LDA on r2SCAN+rVV10 geometries gives a free-standing Hf<sub>0.5</sub>Zr<sub>0.5</sub>O<sub>2</sub> slab (parent phase: polar orthorhombic Pca21, orientation: (100), cation layers: 6) (polar along c, Hf and Zr alternating plane by plane, 1×2 supercell, clean, 1 Be replacing Hf and 1 missing O per 51 Å² cell, dopants placed in the surface cation layer of the face that had the lower vacuum level prior to doping) (remark: not checked against measurements) a Be incorporation energy per Be (wurtzite BeO in, monoclinic HfO<sub>2</sub> out) of 0.170 eV per Be and a vacuum-level shift on doping at the face where the level was initially higher minus that at the face where it was initially lower of 0.03 eV.